Computed values

1. amorphous-phase InGaZnO₄, O atom (bonded to 1 In, 1 Ga and 2 Zn; 2.89 Å from the defect) at interstitial H (charge -1; as a hydroxyl; nearest metals Ga at 2.4 Å, Ga at 2.5 Å, Ga at 2.7 Å, In at 2.8 Å and Ga at 2.9 Å): LAK on r²SCAN geometries (remark: such values missed their lab check; a learned potential made the glass; it may ionize in a larger cell; metals trap two of the electrons, and in HSE06 such forms are almost never as stable as charge +1) C_Q(¹⁷O) -2.68 MHz